Simulation summary

When ordered Mg<sub>0.5</sub>Zn<sub>0.5</sub>O (space group Pmmn) (+1% biaxial strain parallel to (100)) is calculated with r²SCAN, the volume per atom is 9.6 Å3/atom.